SrAg3Co4O12 (space group Im-3) by r2SCAN+U => interband ε2 at 0.5 eV 11, interband ε2 at 0.75 eV 14, interband ε2 at 1 eV 12, interband ε2 at 1.25 eV 8.5, interband ε2 at 1.5 eV 6.7, interband ε2 at 2 eV 8.4
La2AgAu4Si3 (space group P-4m2) by DFT (r2SCAN) => interband ε2 at 0.5 eV 57, interband ε2 at 0.75 eV 40, interband ε2 at 1 eV 28, interband ε2 at 1.25 eV 20, interband ε2 at 1.5 eV 17, interband ε2 at 2 eV 20
Ca2Rh4GeP3 (space group P-4m2) by DFT (r2SCAN) => interband ε2 at 0.5 eV 62, interband ε2 at 0.75 eV 52, interband ε2 at 1 eV 40, interband ε2 at 1.25 eV 30, interband ε2 at 1.5 eV 23, interband ε2 at 2 eV 13
TaIr2Pd (space group P4/mmm) by DFT (r2SCAN) => interband ε2 at 0.5 eV 21, interband ε2 at 0.75 eV 29, interband ε2 at 1 eV 34, interband ε2 at 1.25 eV 30, interband ε2 at 1.5 eV 27, interband ε2 at 2 eV 32
Mg4Ni5Sb4 (space group R3m) by DFT (r2SCAN) => interband ε2 at 0.5 eV 56, interband ε2 at 0.75 eV 21, interband ε2 at 1 eV 7.5, interband ε2 at 1.25 eV 4.1, interband ε2 at 1.5 eV 4.3, interband ε2 at 2 eV 6.4
La2Pd4In5 (space group Fmmm) by DFT (r2SCAN) => interband ε2 at 3 eV 12, interband ε2 at 5 eV 6.4
Ba4AuZn (space group P4/mmm) by r2SCAN+rVV10 => interband ε2 at 0.5 eV 29, interband ε2 at 0.75 eV 28, interband ε2 at 1 eV 27, interband ε2 at 1.25 eV 22, interband ε2 at 1.5 eV 16, interband ε2 at 2 eV 8.3
Sc4Zr (space group I4/m) by DFT (r2SCAN) => interband ε2 at 0.5 eV 71, interband ε2 at 0.75 eV 49, interband ε2 at 1 eV 34, interband ε2 at 1.25 eV 29, interband ε2 at 1.5 eV 22, interband ε2 at 2 eV 15